First-principles data

According to DFT-LDA, Y3Sn7(100) surface (space group Cmmm) (slab thickness = 8.7 Å) has a density of states N(E) averaged over approximately E_F ± 0.2 eV of 0.376 states/eV per atom.
According to r²SCAN+D3(BJ)-ATM, Sc5As4Se (space group I4/m) has a density of states N(E) averaged over approximately E_F ± 0.2 eV of 0.211 states/eV per atom.
At the r2SCAN meta-GGA level, Ta5Fe(110) surface (space group P4/mmm) (slab thickness = 9.0 Å) shows a density of states N(E) averaged over approximately E_F ± 0.2 eV of 0.946 states/eV per atom, a spin polarization near the Fermi level of -4.41 % and a largest local spin magnetic moment μ_spin of 2.191 Bohr magnetons.
According to r2SCAN meta-GGA, Zr2Nb2CN3(11-20) surface (space group R3m) (slab thickness = 6.4 Å) has a density of states N(E) averaged over approximately E_F ± 0.2 eV of 0.419 states/eV per atom.
At the HSE06 hybrid DFT level, the (10-10) surface of Mg5Bi (space group R32) (4.8 Å film) (remark: doubtful) shows a density of states N(E) averaged over approximately E_F ± 0.2 eV of 0.286 states/eV per atom.
According to HSE06 hybrid DFT, the (100) surface of BaZn3Ga (space group I4mm) (9.0 Å film) (remark: doubtful) has a density of states N(E) averaged over approximately E_F ± 0.2 eV of 0.499 states/eV per atom.
According to r2SCAN meta-GGA, Ti6Ni2N(100) surface (space group C2/m) (slab thickness = 5.0 Å) has a density of states N(E) averaged over approximately E_F ± 0.2 eV of 1.509 states/eV per atom.
At the r²SCAN+D3(BJ) level, Ti2ZnSn (space group I4/mmm) shows a density of states N(E) averaged over approximately E_F ± 0.2 eV of 0.667 states/eV per atom and a ⟨v_F⟩ of 3.699 10⁵ m/s.